First-principles data

1. (100) facet of HfF₄, ligand transfer F* + Al(CH3)3 → CH3* + AlF(CH3)2, which hands CH3 to a top Hf atom (originally bonded to 6 F; already with 2 CH3 in place of as many F), 1.52 nm² cell: r2SCAN+rVV10 zero-point energy correction to the pre-reaction adsorption energy 0.1 eV
2. bare rutile GeO2(110), etch step Br2(g) → Br (on 1 Ge) + Br (on 1 O) (Br2 breaking its Br-Br bond), 1.07 nm² cell: r2SCAN+rVV10 (remark: sensitive to the slab's thickness) ZPE correction to E_ads (before reaction) 0.02 eV, ΔZPE of reaction, from isolated reactants to product 0.02 eV
3. otherwise clean GaN(112̄0), reaction NH3(g) + Cl* → NH2* + HCl(g) (exchange with a surface group; the molecule's H atom bonds to the surface group's Cl atom, and the rest of the molecule stays on the surface) at a surface Ga atom, a neighbouring N bears H, 1.14 nm² cell: r2SCAN+rVV10 ZPE correction to E_ads (before reaction) 0.14 eV, change in zero-point energy from isolated reactants to isolated products -0.08 eV
4. α-cristobalite SiO2(101) with 4.9 single silanols per nm², reaction O-AlEt2* + N2H4 → O-AlEt(NHNH2)* + C2H6 (co-reactant's ligand exchange; following O-H* + AlEt3 → O-AlEt2* + C2H6; the grafted Al is bonded to one O and one OH of the surface), 1.63 nm² cell: r2SCAN+rVV10 (remark: includes a rearrangement of the surface) ZPE correction to E_ads (before reaction) 0.06 eV
5. AlN(101̄0) (clean surface), etch step *Al + *NH2 + HF(g) → *Al-F + NH3(g) (HF turning NH2 into NH3; once the site has reacted with 2 HF), 0.93 nm² cell: r2SCAN+rVV10 ZPE correction to E_ads (before reaction) 0.07 eV, zero-point contribution to ΔE_rxn from separated reactants to separated products -0.01 eV
6. unpassivated InAs(110) surface, etch step *InCl + Cl2(g) → *InCl-Cl + Cl (on 1 As), where Cl is shared with In (Cl2 splitting its Cl-Cl bond; once the site has reacted with 1 Cl2), 1.57 nm² cell: r2SCAN+rVV10 zero-point energy correction to the pre-reaction adsorption energy 0.01 eV, ΔZPE of reaction (separated reactants → product) 0.02 eV